At the rev-vdW-DF2 level, Ni(CH3N(CH3)CH2C(CH3)O) on the Al/Ni-terminated NiAl(110) surface shows a nearest-neighbour distance from adsorbate Ni to surface Ni of 2.35 Å, a shortest interfacial Ni–Al bond, adsorbate Ni to surface Al of 2.40 Å, a shortest interfacial O–Al bond, adsorbate O to surface Al of 1.82 Å, an intramolecular Ni–C bond length of the adsorbed species of 2.00 Å, a d_max(C-C) within the adsorbate of 1.53 Å and an intramolecular C–O bond length of the adsorbed species of 1.36 Å.